With r2SCAN meta-GGA, we obtain for BeZn2CdSeTe3 (space group #6) (at 8 GPa) an atomic volume of 24.0 Å³ per atom.